First-principles data

r²SCAN gives B_i migration in β-Si3N4 (space group P6_3/m) (charge state +1) a migration barrier (along [0 0 1]) of 0.93 eV and a upper bound on the migration barrier (in all three dimensions) of 2.05 eV.
HSE06 predicts that the C–Li complex (C_N–Li_Al) in AlN (remark: C_N–Li_Al can rearrange into a lower defect) has a binding energy (positive if they attract) (Fermi level at mid-gap) of -0.41 eV, a binding energy (positive if they attract) (Fermi level at the conduction band's bottom) of -1.63 eV and a binding energy (positive if they attract) (between neutral defects) of 1.14 eV.
r²SCAN gives a (101)-oriented Nb3P surface (space group I-4) (terminated by a half layer of Nb over NbP) a work function of 3.5 eV.
r2SCAN with HSE06 band edges gives a F dopant on a S site (F_S) in Cu3NbSe2S2 (space group Cmm2) a zero phonon line (hole capture at charge 0) of 1.49 eV, a relaxation energy (hole capture at charge 0) of 0.34 eV, a mean phonon energy (hole capture at charge 0) of 24 meV, a lower bound on the Huang Rhys factor (hole capture at charge 0) of 14.1, a classical barrier to nonradiative capture (hole capture at charge 0) of 0.97 eV and an emission peak if radiative (hole capture at charge 0) of 1.15 eV.
r²SCAN predicts that a (110)-oriented NbWB3 surface (space group Cmcm) (terminated by Nb over W) has a tensile surface stress averaged over directions of 3.2 N/m.
r2SCAN with HSE06 band edges gives a Ba dopant on a K site (Ba_K) in KLi4NbO5 (space group P-1) a unpaired electrons (charge +1) of 0.00 and a unpaired electrons (charge 0) of 1.
HSE06 gives a (010)-oriented BaAl2O4 surface (space group P2_12_12_1) (terminated by Ba2O2 over 2 Al, from the bulk band edges) an ionization potential of 5.9 eV.
DD-RSH-CAM predicts that an O dopant on a P site (O_P) in BeP2 (space group C2/c) (site 8f at 0.17 0.06 0.92) has a transition level above valence band (0/-1) of 0.95 eV and a transition level below conduction band (0/-1) of 0.63 eV.